Calculated properties

Calculations on Sr2Sb2O2S3 [C2/m] with r2SCAN+SOC yield a magnitude of the valence-band spin splitting of 0.00 meV, a VB spin-splitting coefficient α of 0.00 eV Å, a conduction band spin-splitting energy of 0.00 meV and a conduction-band spin-splitting coefficient α of 0.00 eV Å.

Calculations on BaSb2S4 [Cc] with r2SCAN+SOC yield a magnitude of the valence-band spin splitting of 0.00 meV, a VB spin-splitting coefficient α of 0.06 eV Å and a conduction band spin-splitting energy of 61 meV.

Calculations on Sr5P3H [P63/mcm] with r2SCAN+SOC yield a magnitude of the valence-band spin splitting of 0.00 meV, a VB spin-splitting coefficient α of 0.00 eV Å, a conduction band spin-splitting energy of 0.00 meV and a conduction-band spin-splitting coefficient α of 0.00 eV Å.

With r2SCAN+SOC, we obtain for C6H6N2O2 [P21/c] a magnitude of the valence-band spin splitting of 0.00 meV, a VB spin-splitting coefficient α of 0.00 eV Å, a conduction band spin-splitting energy of 0.00 meV and a conduction-band spin-splitting coefficient α of 0.00 eV Å.

Calculations on RbKTlCl3 [P21/m] with r2SCAN+SOC yield a magnitude of the valence-band spin splitting of 0.00 meV, a VB spin-splitting coefficient α of 0.00 eV Å, a conduction band spin-splitting energy of 0.00 meV and a conduction-band spin-splitting coefficient α of 0.00 eV Å.

Calculations on Ag3PTe4 [Pmn21] with r2SCAN+SOC yield a magnitude of the valence-band spin splitting of 0.00 meV, a VB spin-splitting coefficient α of 0.56 eV Å, a conduction band spin-splitting energy of 0.00 meV and a conduction-band spin-splitting coefficient α of 0.53 eV Å.

Calculations on CaLaGa3S7 [P21] with r2SCAN+SOC yield a magnitude of the valence-band spin splitting of 0.00 meV, a VB spin-splitting coefficient α of 0.08 eV Å and a conduction band spin-splitting energy of 0.00 meV.

With r2SCAN+SOC, we obtain for C8H12N8O5 [P-1] a magnitude of the valence-band spin splitting of 0.00 meV, a VB spin-splitting coefficient α of 0.00 eV Å, a conduction band spin-splitting energy of 0.00 meV and a conduction-band spin-splitting coefficient α of 0.00 eV Å.

With r2SCAN+SOC, we obtain for Tl2SrTe2 [R-3m] a magnitude of the valence-band spin splitting of 0.00 meV, a VB spin-splitting coefficient α of 0.00 eV Å, a conduction band spin-splitting energy of 0.00 meV and a conduction-band spin-splitting coefficient α of 0.00 eV Å.

With r2SCAN+SOC, we obtain for zinc molybdate [C2/m] a magnitude of the valence-band spin splitting of 0.00 meV, a VB spin-splitting coefficient α of 0.00 eV Å, a conduction band spin-splitting energy of 0.00 meV and a conduction-band spin-splitting coefficient α of 0.00 eV Å.

With r2SCAN+SOC, we obtain for TlNiPaS3 [Cmcm] a magnitude of the valence-band spin splitting of 0.00 meV, a VB spin-splitting coefficient α of 0.00 eV Å, a conduction band spin-splitting energy of 0.00 meV and a conduction-band spin-splitting coefficient α of 0.00 eV Å.

Calculations on yttrium fluoroselenide [P63/mmc] with r2SCAN+SOC yield a magnitude of the valence-band spin splitting of 0.00 meV, a VB spin-splitting coefficient α of 0.00 eV Å, a conduction band spin-splitting energy of 0.00 meV and a conduction-band spin-splitting coefficient α of 0.00 eV Å.

Calculations on Cs6CaCl8 [R-3] with r2SCAN+SOC yield a magnitude of the valence-band spin splitting of 0.00 meV, a VB spin-splitting coefficient α of 0.00 eV Å, a conduction band spin-splitting energy of 0.00 meV and a conduction-band spin-splitting coefficient α of 0.00 eV Å.

With r2SCAN+SOC, we obtain for TaSb3O8 [P1] a magnitude of the valence-band spin splitting of 3 meV, a conduction band spin-splitting energy of 0.00 meV and a conduction-band spin-splitting coefficient α of 0.10 eV Å.

Calculations on KLuPo2 [R-3m] with r2SCAN+SOC yield a magnitude of the valence-band spin splitting of 0.00 meV, a VB spin-splitting coefficient α of 0.00 eV Å, a conduction band spin-splitting energy of 0.00 meV and a conduction-band spin-splitting coefficient α of 0.00 eV Å.

With r2SCAN+SOC, we obtain for CsRb2YCl6 [P21/c] a magnitude of the valence-band spin splitting of 0.00 meV, a VB spin-splitting coefficient α of 0.00 eV Å, a conduction band spin-splitting energy of 0.00 meV and a conduction-band spin-splitting coefficient α of 0.00 eV Å.

With r2SCAN+SOC, we obtain for Fr4PtS [P4/mmm] a magnitude of the valence-band spin splitting of 0.00 meV, a VB spin-splitting coefficient α of 0.00 eV Å, a conduction band spin-splitting energy of 0.00 meV and a conduction-band spin-splitting coefficient α of 0.00 eV Å.

Calculations on Mg2GeO4 [Imma] with r2SCAN+SOC yield a magnitude of the valence-band spin splitting of 0.00 meV, a VB spin-splitting coefficient α of 0.00 eV Å, a conduction band spin-splitting energy of 0.00 meV and a conduction-band spin-splitting coefficient α of 0.00 eV Å.

With r2SCAN+SOC, we obtain for Mg5Al(OH)13·4H2O [P1] a magnitude of the valence-band spin splitting of 0.00 meV and a conduction band spin-splitting energy of 0.00 meV.

Calculations on C16H19OP [Pc] with r2SCAN+SOC yield a magnitude of the valence-band spin splitting of 0.00 meV and a conduction band spin-splitting energy of 0.00 meV.

Calculations on CoC34O4 [R-3m] with r2SCAN+SOC yield a magnitude of the valence-band spin splitting of 0.00 meV, a VB spin-splitting coefficient α of 0.00 eV Å, a conduction band spin-splitting energy of 0.00 meV and a conduction-band spin-splitting coefficient α of 0.00 eV Å.

With r2SCAN+SOC, we obtain for CsSi(P2O7)F [P21] a magnitude of the valence-band spin splitting of 0.00 meV and a conduction band spin-splitting energy of 0.00 meV.

Calculations on C2H8N8O6Sr [C2/c] with r2SCAN+SOC yield a magnitude of the valence-band spin splitting of 0.00 meV, a VB spin-splitting coefficient α of 0.00 eV Å, a conduction band spin-splitting energy of 0.00 meV and a conduction-band spin-splitting coefficient α of 0.00 eV Å.

Calculations on CsKZn2Cl6 [C2/c] with r2SCAN+SOC yield a magnitude of the valence-band spin splitting of 0.00 meV, a VB spin-splitting coefficient α of 0.00 eV Å, a conduction band spin-splitting energy of 0.00 meV and a conduction-band spin-splitting coefficient α of 0.00 eV Å.